Computed values

ZnCo4Fe2Si (R-3m) was studied in PET-OMat-S (machine-learned potential), where its compression modulus equals 203 GPa.
Within MACE-MPA-0+D3(BJ) (machine-learned potential), SnHfSi2O8 (P2) is found to have a compression modulus of 192 GPa.
ZrTi2VSi4 (Pmmm) was studied in LDA, where its compression modulus equals 152 GPa.
Within SevenNet-l3i5 (machine-learned potential), ordered Mg0.4Hg0.6O (Imm2) is found to have a compression modulus of 91 GPa.
NiPt3Zr4Ge4 (R3m) was studied in MACE-MPA-0 (machine-learned potential), where its compression modulus equals 164 GPa.
Within LDA, tetragonal FeTe (remark: doubtful: the cells may be in different spin or electronic states, so their differences needn't come from the stated change) is found to have a compression modulus of 70 GPa.
Within r2SCAN+rVV10, rock-salt TiN (Fm-3m) is found to have a compression modulus of 302 GPa. Experiment gives it a bulk modulus of 318 GPa (rock-salt).
Within RPBE, AlLi2Ti (Fm-3m) is found to have a compression modulus of 58 GPa.